Computed values

formula & symmetry & method & volume per atom [Å^3/atom] \\
\hline
Bi₂O₂S & #139 & PBEsol & 17.4 \\